Simulation summary

At the rev-vdW-DF2//r2SCAN+rVV10 level, the etch step (*O)SiF3 + HF(g) + HF(g) → *OH + HF(g) + SiF4(g) (HF breaking the last Si-O back bond, with a second HF as the proton's relay; once the site has reacted with 2 HF) on α-cristobalite SiO2(101) with 4.9 NH2 per nm² (1.63 nm² cell) (remark: not checked against measurements; a proton is already shared or passed in the adsorbed state; other bonds change too; the surface is metastable, as it has a lower form) shows a pre-reaction coadsorption energy of the two molecules (negative values indicate binding) of -1.57 eV.